r²SCAN gives Sc$_2$In (No. 194) a bulk elastic modulus of 71 GPa.
r²SCAN predicts that Y$_3$InTe$_6$ (No. 58) has a bulk elastic modulus of 53 GPa.
r²SCAN gives Zr$_4$CuP (No. 124) a bulk elastic modulus of 127 GPa.
r²SCAN gives HoCuIn (P-62m) a bulk elastic modulus of 86 GPa.
r2SCAN+rVV10 gives Sm$_2$MgSe$_4$ (No. 227) a bulk elastic modulus of 56 GPa.
r2SCAN+U+rVV10 gives Mg$_4$NiO$_4$(OH)$_2$ (No. 164) a bulk elastic modulus of 105 GPa.
r²SCAN gives TbPt7Ge2 (I4/mmm) a bulk elastic modulus of 190 GPa.
r²SCAN gives Sr2Zr7O16 (R-3) a bulk elastic modulus of 187 GPa.
r²SCAN predicts that Cu$_2$HgIn$_2$S$_5$ (No. 8) has a bulk elastic modulus of 69 GPa.
r²SCAN predicts that MnCo5Al6 (P4/mmm) has a bulk elastic modulus of 155 GPa.
r2SCAN+rVV10 gives Bi$_4$InSe$_7$ (No. 12) a bulk elastic modulus of 37 GPa.
r²SCAN gives tetragonal niobium oxyphosphate a bulk elastic modulus of 61 GPa.
r²SCAN predicts that La$_3$AlSn$_3$ (No. 63) has a bulk elastic modulus of 54 GPa.
GGA-PBEsol predicts that AgSc$_7$Hf$_{16}$N$_{16}$ (No. 69) has a bulk elastic modulus of 174 GPa.
r²SCAN predicts that Hf$_5$Sn$_2$ (No. 164) has a bulk elastic modulus of 119 GPa.
r2SCAN+rVV10 gives AgCuSnTe$_3$ (No. 9) a bulk elastic modulus of 49 GPa.